{"compound": "wurtzite Al0.75Sc0.25N alloyed with B at 8.33% of the cation sites", "system": "(0001) film under 0% biaxial strain, one quasirandom Al32Sc12B4N48 supercell, lowest of the unconstrained polarization-reversal paths found, 48 f.u. reversed", "method": "r2SCAN+rVV10", "remark": "not checked against measurements", "ΔE_sw (switching barrier) [meV per formula unit]": 55.8}